Computed values

Compound  Space group  System  Method  Remark  Result
Rb2LiLuCl6  Fm-3m  S substituting for Cl, 1 in 24  BEEF-vdW  -  total spin moment per cell 0.999 μ_B; maximum site-projected spin moment 0.488 μ_B
orthorhombic IrCoLa  Imma, orthorhombic  -  rMS-RPBEl  doubtful: it includes the strain energy of another functional's geometry  ΔE_f -0.35 eV per atom
monoclinic V₂HfO₆  C2/m, monoclinic  Al incorporated on the vanadium sublattice (Al_V), substitution level 1/6  EV93  doubtful  theoretical largest eigenvalue gap in the neighborhood of the Fermi level 1.794 eV
tetragonal Al₂Au₂Sr  I4/mmm, tetragonal  (100) surface, film thickness 6.5 Å  GGA-PBEsol  -  workfunction 3.63 eV